| Compound | Space group | System | Theory | Result |
|---|---|---|---|---|
| CoFe₄Si | P4/mmm, #123 | - | MACE-MPA-0 (machine-learned potential) | volume 11 Å³/atom |
| In₆IrSe₂S | P1, #1 | Br dopant on a Se site (BrSe) (5-fold site), 1 out of 6 | DFT-PBEsol | lattice constant a 6.608 Å; lattice parameter b 6.712 Å; c-axis lattice parameter 7.678 Å; average nearest-neighbor distance at the 5-coordinate dopant site 3.175 Å; relative variation of the volume per atom 1.631 % |